{"compound": "fluorinated monoclinic HfO2(001), with 7.6 bridging F per nm²", "system": "F atom (bonded to B, and to Hf of the surface; one of 2 alike) of intact adsorbed BF3, coverage 0.95 per nm²", "method": "r2SCAN ΔSCF on r2SCAN+rVV10 geometries", "remark": "its lab check passed, but had no case like this; one of several forms of this termination; the surface is metastable, as it has a lower form", "F 1s core ionization energy (relative to the vacuum level of the surface with no adsorbate, calibrated using one experimental peak) [eV]": 692.08}